DFT results

Formula, Symmetry, System, experiment, Method, Calculated E_gap [eV]
BFe, -, "(001)-oriented film, t ≈ 8 Å, outermost Fe atoms replaced with Ni", -, r²SCAN, 0.00
zincblende Si0.5Ge0.5(110) surface, -, H-capped slab of thickness 15.8 Å, "Si0.5Ge0.5 (alloy, amorphous): optical gap = 1.43 eV (film, hydrogenated a-Si,Ge:H, about 50 at.% Ge, magnetron sputtered, Tauc plot)", HSE, 1.53
HfS8SnTi2, #21, -, -, PBE0, 1.81
wurtzite AgBr, -, -, AgBr (Fm-3m): band gap = 2.68 eV, PBE0+D3(BJ), 3.07
GaAlN2, Pmn21, -, -, HSE06@PBE, 4.04
ordered In0.5Ga0.5Se, #160, "two-dimensional structure, 4L", -, PBE+D3(BJ), 0.61
CsCl-type AuY(110) surface, -, d_slab = 12.7 Å, -, revPBE, 0.00
SnGeO4, Cmmm, -, -, SCAN, 1.12
Be3CdO4, #38, -, -, HSE03, 3.67
ordered Sn0.5Ge0.5Bi2Te4, #2, "two-dimensional structure, 2L", -, LDA, 0.55
ordered Ta0.5Nb0.5N(100) surface, #38, d_slab = 10.3 Å, -, PW91, 0.00
rhombohedral SbI3, R-3, "sheet, 1 layer", bulk SbI3 (R-3): band gap = 2.3 eV, HSE, 2.77
theta-TaN, P-6m2, -, "TaN (ε, hexagonal B35): band gap = 0 eV (a metal, no gap)", GGA-PBE, 0.00
AgLaOS, #129, -, -, HSE06+D3(BJ)-ATM, 2.36
AlAsGa2Sb2, #44, -, -, GGA-PBEsol, 0.21
CNa, #142, -, -, LDA, 3.43